{"compound": "gaseous Hf(SH)⁺", "system": "singlet, cation of: (sulfanyl)hafnium", "method": "ωB97M-V//ωB97X-D3(BJ)", "remark": "spin-contaminated", "electronic energy of the triplet relative to the singlet [eV]": 0.40}